At the B3LYP-D4/C-PCM level, the first transition state in the aqueous cleavage of the Si-O bond of Si-OH at a corner of the cube Si8O12, whose other corners bear H (a cluster model of SiO2) by HF with H3O⁺ (3 further explicit waters, etchant at 1 mol/L, its parts already together, associative path; at this point: Si-F forms and 2 H transfers) shows a length of the Si–O bond to the leaving group of 1.663 Å, a magnitude of the unstable-mode frequency of 204 1/cm, a Si-F distance (forming bond) of 2.090 Å and a bond angle between the attacking and departing groups of 81 deg. According to HSE06, Zn_Si-V_Si in silicon (Si) (lowest-energy configuration for each charge state) (remark: the spin is unsure) has a ∂E^f/∂ε_biax, (001) plane, tensile ε > 0, q = -2, EF = VBM of 91 meV/%, a dE_f/dε for uniaxial stress ∥ [110] (ε > 0 in tension, q = -2, EF = E_VBM, min. over orientations) of 11 meV/% and a formation energy change per unit tensile strain under [110] uniaxial stress, highest value over orientations, q = -2, EF at the valence band maximum of 74 meV/%. At the LDA level, HfO2 doped with 6.25% Mo (cation-site basis) in the polar orthorhombic Pca2_1 phase, with 3.12% cation vacancies (cation-site basis) as charge compensation (σ = 0, Hf29Mo2O64 SQS (one configuration), monodomain, direction 1 = longest axis, direction 3 = +P defined from the fluorite structure) (remark: not checked against measurements) shows an e33 of -1.43 C m⁻², an e31 of -1.55 C m⁻², an e32 of -1.29 C m⁻², an e15 of -0.19 C m⁻² and an e24 of 0.63 C m⁻². At the HSE06 ΔSCF on r2SCAN+rVV10 geometries level, a surface Al atom (bonded to 3 N, and to C of the adsorbate; level with the adsorbate-free surface's top heavy atom; one of 2 alike) beside intact adsorbed RuCp2 on pristine AlN(10-10) (at a coverage of 1.08/nm²) (remark: its lab check passed, but had no case like this; partly dissociated, with a bond stretched by over 18%; its calibration, in a metal, may not carry over) shows an Al 2p3/2 binding energy (referenced to the vacuum level of the adsorbate-free surface, calibrated to one measured line) of 77.84 eV. According to LAK on r2SCAN geometries, an In atom (bonded to 5 O at 2.01 to 2.34 Å) in amorphous InGaZnO4 of low density (4.75 g/cm³) (defect-free, quenched sample 6) (remark: such values missed their lab check, which had only other elements; a learned potential made the glass) has a C_Q (e²qQ/h) of ¹¹⁵In of -221 MHz. At the transition-state theory on HSE06-D3(BJ)//r2SCAN+rVV10 level, the reaction O-H* + Hf(MeCp)2Me2 → O-Hf(MeCp)Me2* + MeCpH (Hf(MeCp)2Me2 = dimethylbis(methylcyclopentadienyl)hafnium) on amorphous HfO2 surface bearing 6.7 OH groups per nm² (A = 1.19 nm², P = 10 Pa) (remark: r2SCAN+rVV10 missed its lab check on sticking probabilities; a lower path may exist; crowded by its periodic images; one patch of a glass that a learned potential made; with estimated vibrations) shows a log10 of the net rate per site in s⁻¹ at 150 °C, ignoring competing reactions of -6.0, a log10 of the net rate per site in s⁻¹ at 250 °C, ignoring competing reactions of -2.6, a log10 of the net rate per site in s⁻¹ at 350 °C, ignoring competing reactions of -1.5 and a log10 of the net rate per site in s⁻¹ at 450 °C, ignoring competing reactions of -1.6. According to HSE06-D3//r2SCAN+rVV10, CH4 on bare La2O3(0001) in its hexagonal polymorph (molecular adsorption, coverage 0.83 nm⁻²) has an adsorption energy E_ads (negative = exothermic) of -0.27 eV. According to r2SCAN+rVV10//rev-vdW-DF2, SiHOC(CH3)(CHC(CH3)(O)) adsorption on Si-terminated CoSi2(111) (remark: the same calculation in rev-vdW-DF2 missed its lab check) has a formation energy relative to CH4(g), H2O(g), SiH4(g) and H2(g) of 3.48 eV. At the harmonic transition-state theory on RPBE//rev-vdW-DF2 level, the decomposition of surface-bound Al(C2H5)Br to surface-bound AlBr and C2H5 on aluminum-terminated Al3Ta(110) (remark: the saddle has no imaginary mode on a rigid slab) shows a base-10 logarithm of the forward reaction rate constant in s⁻¹ at 200 °C of 3.9, a base-10 logarithm of the forward reaction rate constant in s⁻¹ at 300 °C of 5.3 and a base-10 logarithm of the forward reaction rate constant in s⁻¹ at 400 °C of 6.4. At the r2SCAN ΔSCF level, an O atom (neighbours Zn at 1.96 Å (which has 4 O), Zn at 1.98 Å (4 O), In at 2.08 Å (5 O), In at 2.51 Å (6 O)) in amorphous indium gallium zinc oxide with an atomic ratio of In:Ga:Zn = 2:1:3 (quenched structure 2, no defects) (remark: not checked against measurements; a learned potential made the glass) shows a ΔBE(O 1s) relative to the O mean in the defect-free film of -0.18 eV. At the r2SCAN+rVV10 level, one H2 molecule in Si4O5N2 glass (lowest-energy solute site in one amorphous cell, centred 2.85 Å from the nearest atom of the solute-free host, minimum solute–host separation r(H–O) = 2.72 Å) (remark: not checked against measurements; a learned potential made the glass) shows a dissolution energy (referenced to the free gas, negative if favorable) of -0.12 eV and a zero-point energy (ZPE) contribution to the energy of solution of 0.06 eV. According to rev-vdW-DF2//r2SCAN+rVV10, Si2Cl6 adsorbed on fluorinated monoclinic ZrO2(-111), with 18.0 F per nm² (coverage 0.75 per nm², intact) (remark: not checked against measurements; the surface is metastable, as it has a lower form) has an adsorption energy E_ads (negative = exothermic) of -0.42 eV. According to harmonic transition-state theory on RPBE//rev-vdW-DF2, cyclo[C(CC)CCC(CH2)CHCH]* + O* → cyclo[C(CC)CCC(CH)CHCH]* + OH* on Ru(10-15) has a log10 of the forward rate constant in s⁻¹ at 200 °C, per site at unit coverages of -10.1, a log10 of the forward rate constant in s⁻¹ at 300 °C, per site at unit coverages of -6.1, a log10 of the forward rate constant in s⁻¹ at 400 °C, per site at unit coverages of -3.2 and a lg(k_rev/s⁻¹) at 300 °C, site-normalised, unit coverages of -0.2. According to ωB97X-D3(BJ), gaseous WF2Cl4⁺ (doublet, cation of: tetrachlorodifluorotungsten) has a W Hirshfeld charge of 0.75 e, a partial charge per F atom (Hirshfeld) of -0.11 e, a lowest Hirshfeld (stockholder) charge at any one chlorine centre of 0.11 e, a Hirshfeld charge of the most positive chlorine atom of 0.12 e, an integrated spin density on the W atom (Hirshfeld partitioning) of 0.01 and an unpaired spin population on each fluorine from Hirshfeld analysis of 0.00. At the ωB97M-V//ωB97X-D3(BJ) level, gaseous AlCl2(StBu) (name: (tert-butanethiolato)dichloroaluminium) shows a S 3p character of the orbital vacated on vertical ionization of 84 %, an Al 3p character of the orbital vacated on vertical ionization of 4 %, a C 2p character of the orbital vacated on vertical ionization of 4 % and a r_rms (ionized orbital, vertical ionization) of 1.6 Å. According to HSE06 on r2SCAN geometries, a Ga atom (bonded to 5 O; 3.19 Å from the defect) at an O vacancy holding two H (charge +2; as one H on metal and a hydroxyl; the missing O was bonded to 2 In and 2 Zn; nearest metals Zn at 1.8 Å, In at 2.1 Å, In at 2.4 Å, Zn at 3.0 Å and Ga at 3.4 Å) in amorphous indium gallium zinc oxide with an atomic ratio of In:Ga:Zn = 1:1:2 (remark: such values missed their lab check; a learned potential made the glass; the sign means little, as η is near 1) has a ⁷¹Ga quadrupole coupling C_Q (eQV_zz/h) of 18.0 MHz. At the PBE0-D3(BJ)//ωB97X-D3(BJ) level, the gas-phase dissociative electron attachment e⁻ + MnOCl → MnCl + O⁻ (remark: not checked against measurements) shows a 0 K thermochemical limit for the reaction of 2.57 eV. According to r2SCAN+rVV10, an O vacancy in the interface region of SiO2 on Si(001), model 2 (1.4 Å into the Si from interface 1, total charge 0, reaction: Si-Si + NH3 → Si-NH2 + H-Si) (remark: one path at one site in one model; the bonds that change differ from those named; may include a change elsewhere in the stack; not checked against measurements) has an initial-state energy on the reaction path, measured from the bare neutral site and isolated NH3 of -0.36 eV, a transition-state energy relative to the isolated neutral site and gas-phase NH3 of 0.80 eV and a final-state energy relative to the isolated neutral site and gas-phase NH3 of -0.01 eV. At the LAK on r2SCAN geometries level, a Zn atom (neighbours O at 1.92, 1.95 and 2.33 Å; H at 1.65 Å; nearest metal Zn at 2.90 Å; 1.65 Å from the defect) at an O vacancy holding one H (charge 0; as H on metal; the missing O was bonded to 1 In, 1 Ga and 1 Zn; nearest metals Zn at 1.8 Å, Ga at 1.8 Å, In at 2.5 Å, Ga at 3.1 Å and Zn at 3.2 Å) in amorphous In-Ga-Zn oxide (In:Ga:Zn = 1:3:2) (remark: a learned potential made the glass; this form is never the stable one in HSE06) shows an integrated s spin density within the atom's PAW sphere of -0.004 electrons, a l = 1 projected spin population in the atom's PAW augmentation sphere of 0.010 electrons and a l = 2 spin population in the atom's PAW augmentation sphere of 0.016 electrons. According to optB88-vdW//rev-vdW-DF2, MoO2Cl2* → MoO2Cl* + Cl* on Si-terminated tetragonal MoSi2(112) with 16.9 preadsorbed Si atoms/nm² (1.24 nm² of surface per periodic cell) (remark: the same calculation in rev-vdW-DF2 missed its lab check on clean surfaces' barriers; the surface itself rearranges; the layer rearranges into a lower form than its reference; the layer has a lower arrangement that the search missed; counts from the reactant's rearranged layer) has a forward activation barrier from the adsorbed reactant of 0.33 eV. According to ωB97M-V//ωB97X-D3(BJ), the gas-phase dissociation (SiMe2OMe)2O⁻ (in loosely held pieces) → CH3OSi(CH3)OSi(CH3)2OCH3 + CH3⁻ (parent molecule: 1,3-dimethoxytetramethyldisiloxane) (remark: not checked against measurements; the ion is at best metastable) has a reaction energy for dissociation at 0 K of 3.68 eV. According to DD-r2SCAN, As on Ga's site next to interstitial H in zinc-blende GaAs [F-43m] (in its lowest form at each charge) has a relaxation volume for q = -1, EF at the VBM of 14.4 Å³, a ΔV_rel (q = -1, EF = EC) of -3.8 Å³, a ∂E^f/∂ε_biax, (001) plane, tensile ε > 0, q = -1, EF = VBM of -77 meV/%, a dE_f/dε for uniaxial stress ∥ [110] (ε > 0 in tension, q = -1, EF = E_VBM, min. over orientations) of -42 meV/% and a formation energy change per unit tensile strain under [110] uniaxial stress, highest value over orientations, q = -1, EF at the valence band maximum of -34 meV/%. At the HSE06 on r2SCAN geometries level, ZnO (space group P63mc) doped with 1.2×10²¹ cm⁻³ Zr (2.78% of the Zn sublattice) (periodically repeated neutral dopants, lattice constants fixed at the undoped r2SCAN values, no SOC) (remark: not checked against measurements) shows a mean position above Ev of the Zr d level in the conduction band of 5.52 eV, a Zr d-band minimum in the conduction band (relative to EV) of 5.46 eV, a top of the Zr d states in the conduction band, measured from the valence band maximum of 5.62 eV, a Zr d-level filling in the conduction band of 0.0 % and a Zr-projected weight of the Zr d resonance in the conduction band of 55 %. At the TASK level, D022-TiGa3 (remark: not checked against measurements) shows a specific Sharvin conductance, (001) plane of 0.499 ×10¹⁵ S/m², a specific Sharvin conductance, (100) plane of 0.548 ×10¹⁵ S/m², a specific Sharvin conductance, (110) plane of 0.500 ×10¹⁵ S/m², a specific Sharvin conductance, (101) plane of 0.549 ×10¹⁵ S/m², a specific Sharvin conductance, (111) plane of 0.505 ×10¹⁵ S/m² and an average Sharvin conductance per unit area over all plane orientations of 0.525 ×10¹⁵ S/m². At the HSE06-D3(BJ)//r2SCAN+rVV10 level, the reaction O-Hf(NEtMe)3* + NH3 → O-Hf(NH2)(NEtMe)2* + HNEtMe (co-reactant's ligand exchange; following O-H* + Hf(NEtMe)4 → O-Hf(NEtMe)3* + HNEtMe; the grafted Hf is bonded to one O and one OH of the surface) on α-cristobalite SiO2(101) with 4.9 single Si-OH groups per nm² (cell cross-section 1.63 nm² parallel to the surface) (remark: not checked against measurements; other bonds change too) shows an energy of reaction between isolated reactants and isolated products of -1.67 eV and a ΔE_rxn from the separated reactants to the adsorbed products, prior to desorption of -0.55 eV. At the LAK on r2SCAN geometries level, a Ga atom (neighbours O at 1.84, 1.90, 1.94, 1.96 and 2.03 Å; nearest metal Ga at 2.92 Å; 2.51 Å from the defect) at interstitial H (charge +1; as a hydroxyl; nearest metals Ga at 2.5 Å, Ga at 2.5 Å, Ga at 2.7 Å, Ga at 2.7 Å and Ga at 2.8 Å) in amorphous indium gallium zinc oxide with an atomic ratio of In:Ga:Zn = 1:4:1 (remark: such values missed their lab check; a learned potential made the glass) shows a ⁷¹Ga quadrupole coupling C_Q (eQV_zz/h) of 16.5 MHz and an electric field gradient asymmetry parameter of 0.08. According to PBEsol, the Nb adatom on the Al termination of DO22 Al3Nb(110) (without reconstruction, thermodynamically most stable termination) (remark: not checked against measurements; its lowest form is Nb on Al's site plus Al adatom) has an E_form^eff (T = 300 °C, vs. bulk crystal at exact stoichiometry) of 2.09 eV. According to B2GP-PLYP-D3(BJ)//ωB97X-D3(BJ), the gas-phase dissociative electron attachment e⁻ + GaMe2(AsH3) → GaMe(AsH3)⁻ + CH3 (remark: not checked against measurements) has a 0 K thermochemical limit for the reaction of 1.50 eV. At the PBEsol ΔSCF on r2SCAN+rVV10 geometries level, a C atom (bonded to H, 2 C and Ru, and to Mo of the surface; C-C 1.52 to 1.53 Å, C-Ru 2.12 Å, C-surface Mo 2.29 Å; one of 2 alike) of intact adsorbed (benzene)(1,3-cyclohexadiene)ruthenium on clean (110) surface of molybdenum (at a coverage of 0.89/nm²) (remark: not checked against measurements; partly dissociated, with a bond stretched by over 18%) shows a core-level C 1s binding-energy shift (relative to C bonded to H, 2 C and Ru in gaseous Ru(C6H6)(chd), 1.43, 1.52 and 2.16 Å from its heavy neighbours, after adding the adsorbate-free surface's work function) of -0.19 eV. According to CCSD(T)//ωB97X-D3(BJ), the gas-phase dissociative electron attachment e⁻ + BMe2(NSi2H6) → BMe(NSi2H6) + CH3⁻ (remark: not checked against measurements) has a 0 K thermochemical limit for the reaction of 4.26 eV. According to r2SCAN+rVV10, the reaction Sc(NMe2)* + F* + Ga(NMe2)3(g) → Sc(NMe2)2* + GaF(NMe2)2(g) at a top Sc atom (originally bonded to 5 F) on ScF3(100), fivefold site (simulation cell with a 1.62 nm² cross-section parallel to the surface) (remark: not checked against measurements; a state may be metastable) has a ΔE_uptake of the ligand of 0.79 eV. According to HSE06 on r2SCAN geometries, an O atom (bonded to 3 In and 1 Zn; 3.43 Å from the defect) at interstitial H (charge +1; as a hydroxyl; nearest metals In at 2.5 Å, In at 2.6 Å, In at 2.8 Å, Ga at 3.1 Å and In at 3.1 Å) in amorphous In-Ga-Zn oxide (In:Ga:Zn = 4:1:1) (remark: such values missed their lab check; a learned potential made the glass) has a ¹⁷O quadrupolar coupling constant C_Q of -3.33 MHz.